According to r2SCAN meta-GGA, MnFeNi₂ [P4/mmm, tetragonal] has a formation enthalpy of -0.14 eV per atom. At the r2SCAN meta-GGA level, TiTa₅Be₂B [Fmm2, orthorhombic] shows a formation enthalpy of -0.30 eV per atom.